{"formula": "Ta3MoCN3", "sg": "Imm2", "xc": "r2SCAN+rVV10", "magnetic moment [μB per atom]": 0.00}
{"formula": "hexagonal MnNbBr4", "sg": "P6_3mc, #186", "xc": "r2SCAN+U+rVV10", "magnetic moment [μB per atom]": 0.00}
{"formula": "hexagonal HfFe3B2", "sg": "P6/mmm, #191", "xc": "r2SCAN", "magnetic moment [μB per atom]": 0.00}
{"formula": "trigonal Hf2ZrTe2S4", "sg": "P-3m1, #164", "xc": "r2SCAN+rVV10", "magnetic moment [μB per atom]": 0.00}
{"formula": "orthorhombic Sr2CuCoO4", "sg": "Pmmm, #47", "xc": "r2SCAN", "magnetic moment [μB per atom]": 0.00}
{"formula": "CsCoF4", "sg": "P4/mbm", "xc": "r2SCAN+U", "magnetic moment [μB per atom]": 0.00}
{"formula": "monoclinic MnSbF8", "sg": "P2_1, #4", "xc": "r2SCAN", "remark": "the magnetic order is undecided", "magnetic moment [μB per atom]": 0.40}
{"formula": "Si3(NH3)Cl11N", "sg": "P3", "xc": "r2SCAN+D4", "magnetic moment [μB per atom]": 0.00}
{"formula": "tetragonal Na3BeH5", "sg": "I4/mcm, #140", "xc": "r2SCAN", "magnetic moment [μB per atom]": 0.00}
{"formula": "Cd3Sb5O14", "sg": "R-3m", "xc": "r2SCAN", "magnetic moment [μB per atom]": 0.00}
{"formula": "orthorhombic CrO(OH)", "sg": "P2_12_12_1, #19", "xc": "r2SCAN+U+rVV10", "magnetic moment [μB per atom]": 0.00}
{"formula": "tetragonal ScMn2P2", "sg": "I4/mmm, #139", "xc": "PBE", "magnetic moment [μB per atom]": 0.00}
{"formula": "tetragonal BaSO4", "sg": "I-42m, #121", "xc": "PBE", "magnetic moment [μB per atom]": 0.00}
{"formula": "monoclinic K2TlYO4", "sg": "P2/m, #10", "xc": "r2SCAN", "magnetic moment [μB per atom]": 0.00}
{"formula": "NbSeBr3", "sg": "P2/c", "xc": "r2SCAN+D4", "magnetic moment [μB per atom]": 0.00}
{"formula": "tetragonal CaZnO2", "sg": "I4_1/amd, #141", "xc": "HSE06", "magnetic moment [μB per atom]": 0.00}
{"formula": "Sc3C2Cl", "sg": "P63/mmc", "xc": "r2SCAN+rVV10", "magnetic moment [μB per atom]": 0.00}
{"formula": "LiBaBO3", "sg": "P21/c", "xc": "r2SCAN", "magnetic moment [μB per atom]": 0.00}
{"formula": "L12 Fe3Ga", "sg": "Pm-3m, #221", "xc": "r2SCAN", "magnetic moment [μB per atom]": 1.81}
{"formula": "hexagonal ZrNiP", "sg": "P6_3/mmc, #194", "xc": "r2SCAN", "magnetic moment [μB per atom]": 0.00}
{"formula": "tetragonal Tl2PtI2Cl4", "sg": "I4/mmm, #139", "xc": "r2SCAN+rVV10", "magnetic moment [μB per atom]": 0.00}
{"formula": "orthorhombic LuYO2I2", "sg": "Pmma, #51", "xc": "r2SCAN+rVV10", "magnetic moment [μB per atom]": 0.00}
{"formula": "tetragonal W7Rh2Sn", "sg": "P4/mmm, #123", "xc": "PBE", "magnetic moment [μB per atom]": 0.00}
{"formula": "rhombohedral Sr2Hg2FeO5", "sg": "R-3m, #166", "xc": "r2SCAN+U", "magnetic moment [μB per atom]": 0.00}
{"formula": "trigonal Rb2Fe5O9", "sg": "P-3m1, #164", "xc": "r2SCAN", "magnetic moment [μB per atom]": 0.00}
{"formula": "tetragonal TiMnPd", "sg": "P4/nmm, #129", "xc": "r2SCAN", "magnetic moment [μB per atom]": 0.00}
{"formula": "trigonal CsTm(SO4)2", "sg": "P-3m1, #164", "xc": "r2SCAN", "remark": "4f moments left out", "magnetic moment [μB per atom]": 0.00}
{"formula": "Y(CO3)(OH)·H2O", "sg": "Cmc21", "xc": "r2SCAN+rVV10", "magnetic moment [μB per atom]": 0.00}
{"formula": "orthorhombic PtAuF6", "sg": "Cmcm, #63", "xc": "r2SCAN", "magnetic moment [μB per atom]": 0.00}
{"formula": "tetragonal CaTiN2", "sg": "P4/nmm, #129", "xc": "rev-vdW-DF2", "magnetic moment [μB per atom]": 0.00}
{"formula": "trigonal LiMnTe2", "sg": "P3_121, #152", "xc": "r2SCAN", "magnetic moment [μB per atom]": 1.00}
{"formula": "monoclinic As2Se2S", "sg": "Cm, #8", "xc": "HSE06+D3", "magnetic moment [μB per atom]": 0.00}